Computed values

r2SCAN+rVV10//rev-vdW-DF2 run on CH3O adsorbed on Ru(10-15) precovered with 1.8 (EtCp) per nm², 1.69 nm² cell (remark: the same calculation in rev-vdW-DF2 missed its lab check on clean surfaces) finished: E_form (ref. CH4(g), H2O(g), H2(g)) = 0.03 eV
rev-vdW-DF2 run on Rh(CH2CHCHCH2)Cp adsorbed on Rh(111) precovered with 1.9 (Cp) per nm², 1.57 nm² of surface per periodic cell (remark: this method missed its lab check on clean surfaces) finished: formation energy (against Rh(CH2CHCHCH2)Cp(g)) = -1.65 eV, change in E_ads with respect to the pristine surface (positive = less strongly bound) = 1.18 eV
r2SCAN+rVV10//rev-vdW-DF2 run on atomic Si adsorbed on Si-terminated Mo3Si(110) precovered with 4.4 Cl per nm², 1.35 nm² of surface per periodic cell (remark: the same calculation in rev-vdW-DF2 missed its lab check on clean surfaces) finished: formation energy with SiH4(g) and H2(g) as reference states = -0.36 eV, change in E_ads with respect to the pristine surface (positive = less strongly bound) = 0.16 eV
rev-vdW-DF2 run on CCOH on η2-CuAl(001), Al/Cu termination, axes chosen so that b < c < a (remark: this method missed its lab check) finished: E_form (ref. CH4(g), H2O(g), H2(g)) = 3.57 eV
HSE06+D3(BJ) run on O interstitial near the amorphous HfO2/monolayer WSe2 interface, 6.8 Å into the amorphous HfO2 from interface 2, bonded to 3 Hf at charge 0, bonded to 3 Hf at charge -2, Fermi level at the VBM of monolayer WSe2, against O2 molecules (remark: one site in one model; the defect moves or rebonds away from this site; not checked against measurements) finished: E_form(q = 0) = 0.71 eV
rev-vdW-DF2 run on SiBrI on ZrSi2(021) (axes c < a < b), Si termination (remark: this method missed its lab check) finished: ΔE_form (ref. HBr(g), SiH4(g), HI(g), H2(g)) = -2.62 eV
HSE06 run on interstitial O close to the interfaces between SiO2 and both polar basal faces of 4H-SiC (model 3), 0.1 Å into the 4H-SiC from interface 1, the Si face, (0001), of 4H-SiC against SiO2, bonded to 1 C + 1 Si at charge 0, Fermi level at the VBM of 4H-SiC, against O2 molecules (remark: one site in one model; not checked against measurements) finished: E_form(q = 0) = -0.84 eV
RPBE//rev-vdW-DF2 run on CHNHC adsorbed on Co/Si-terminated CoSi2(110) (remark: the same calculation in rev-vdW-DF2 missed its lab check) finished: E_form (ref. CH4(g), NH3(g), H2(g)) = 4.07 eV
RPBE//rev-vdW-DF2 run on adsorbed cyclo-CH2CH2CH2CH2CH2CH2CH2CH on the (100) surface of iridium (remark: the same calculation in rev-vdW-DF2 missed its lab check) finished: formation energy with CH4(g) and H2(g) as reference states = 7.48 eV
r2SCAN+rVV10//rev-vdW-DF2 run on CH3CHCH on the Al/Ru-terminated (110) surface of RuAl (remark: the same calculation in rev-vdW-DF2 missed its lab check; some starts fell apart, so it may be short-lived; the slab's lower magnetic state isn't used) finished: formation energy with CH4(g) and H2(g) as reference states = 2.09 eV
HSE06 run on water molecule added to amorphous gallium–zinc oxide (Ga:Zn = 1:2), either intact or as two hydroxyl groups, at a site beside a void where it rests at charge 0 as two hydroxyls, with O bonded to Ga at 1.92 Å, Zn at 2.00 Å, Zn at 2.19 Å, and O bonded to Ga at 1.86 Å, Zn at 1.95 Å, Fermi level at the conduction band minimum, against water vapour (remark: a learned potential made the glass; not checked against measurements, and a related check on crystals missed; without dispersion; one site in one model) finished: E_form, charge state 0 = -1.09 eV
HSE06 run on extra O atom at an interstitial site near the amorphous Al2O3/amorphous InGa3Zn2O8 interface, 1.9 Å into the amorphous InGa3Zn2O8 from interface 1, bonded to 2 Ga + 1 Zn at charge +1, bonded to 1 Ga + 1 In + 1 Zn at charge -2, Fermi level at the VBM of amorphous InGa3Zn2O8, against O2 molecules (remark: one site in one model; its depth differs with its charge; not checked against measurements) finished: E_form(q = -1) = 3.52 eV